Computed values

r²SCAN+rVV10 gives the reaction NH3(g) → NH2* + H* (dissociative adsorption) at facing atoms of two dimer rows (bare Si and bare Si) on clean Si(001)-2×1 (2.36 nm² cell) (remark: the path was followed in a higher electronic state) a length of the newly formed N–Si bond in the product of 1.72 Å and a length of the newly formed H–Si bond in the product of 1.49 Å. r²SCAN+rVV10 gives the reaction C11H19O2* + H* → Hthd at a full inhibitor layer of 2,2,6,6-tetramethyl-3,5-heptanedione (enol) (bound by Hthd + NH2* → C11H19O2* + NH3; 1.7 per nm²) on amorphous Si3N4 with 4.3 NH2 and 4.3 NH per nm² (1.16 nm² cell) (remark: its edge-sharing tetrahedra may be unusually reactive; one patch of a glass that a learned potential made; the slab has a lower form) a length of the new N-Si bond in the product of 1.81 Å. r²SCAN+rVV10 gives the reaction N2(g) → N2* (addition to dangling bonds; one N atom bonds to each site) at two top atoms that surface each other across a trough (bare Si and bare C) on otherwise H-covered 4H-SiC(11-20) (1.07 nm² cell) a N-Si bond length of the newly formed bond in the product of 1.82 Å and a N-C bond length of the newly formed bond in the product of 1.58 Å.